Calculated properties

Crystal  Space group  System  Method  Result
NiMgP4O12  C2/c, No. 15  -  r²SCAN+U  mean Bader atomic volume of magnesium 4.7 Å³; mean Bader atomic volume of nickel 8.7 Å³; mean Bader atomic volume of phosphorus 2.8 Å³; mean Bader atomic volume of oxygen 15.4 Å³
La3Zn2In2  C2/m  -  r²SCAN  magnetic polarization J 0.061 T; spin polarization at the Fermi level -2 %
C12H13BrO3  P2_1, No. 4  -  r²SCAN+rVV10  mean atomic volume 9.1 Å^3/atom
InCuPtY  F-43m, No. 216  -  r²SCAN  interband ε2 at 0.5 eV 49; interband ε2 at 0.75 eV 33; interband ε2 at 1 eV 47; interband ε2 at 1.25 eV 29; interband ε2 at 1.5 eV 18; interband ε2 at 2 eV 8.2
Mg2GdEu  P4/mmm, No. 123  -  r²SCAN  closest Gd–Mg contact distance 3.33 Å; closest Eu–Mg contact distance 3.48 Å
FeHo2C4  Ibam, No. 72  -  r²SCAN  C11 333 GPa; C12 146 GPa; C13 51.0 GPa; C22 211 GPa; C23 69.4 GPa; C33 370 GPa
ZnMg2Sr2  C2/c, No. 15  -  r²SCAN  bulk resistivity times mean free path along the axis where the product is largest 39.8 ×10⁻¹⁶ Ω m²
ScPd6Cu5  Cmmm  -  r²SCAN  DOS(EF) 0.24 per eV per atom
ErYO4H2  Pm, No. 6  -  r²SCAN  n(H 1s) per atom summed over filled states 0.3; centroid of the occupied H 1s PDOS (E_VBM = 0) -5.87 eV
La2MgTiO6  C2/m  -  r²SCAN  shear modulus μ 85.4 GPa; modulus of elasticity in tension 218 GPa; Poisson's ratio σ 0.28; crystallographic density Dx 6.09 g cm⁻³; incompressibility K 161 GPa; universal anisotropy index (5G_V/GR + KV/KR − 6) 0.25
NiFeZrHf  F-43m, No. 216  -  r²SCAN  abs. cross section per particle volume (small sphere in water, 400–700 nm) 15 μm²/μm³; abs. cross section per particle volume (small sphere in water, 700–1350 nm) 6.7 μm²/μm³
Rh2TbB2C  I4/mmm, No. 139  -  r²SCAN  interband ε2 averaged over 800–2500 nm 23
MgTe  P4/nmm, No. 129  -  r²SCAN+rVV10  CBM effective mass 0.45 mₑ
GaLiCl4  I-4, No. 82  -  r²SCAN+rVV10  mean Bader atomic volume of lithium 3.6 Å³; mean Bader atomic volume of gallium 11.0 Å³; mean Bader atomic volume of chlorine 33.7 Å³
AuRhSr6Ba2  Fm-3m, No. 225  Mössbauer signal from 197Au nuclei  r²SCAN  Au quadrupole splitting 0.00 mm/s
Dion–Jacobson Nb3Ba2CsO10  -  -  r²SCAN+SOC  valence-band spin splitting Δv 0.00 meV; valence-band linear Rashba/Dresselhaus spin-splitting coefficient 0.00 eV Å; spin splitting of the conduction band 0.00 meV; CB spin-splitting coefficient α 0.00 eV Å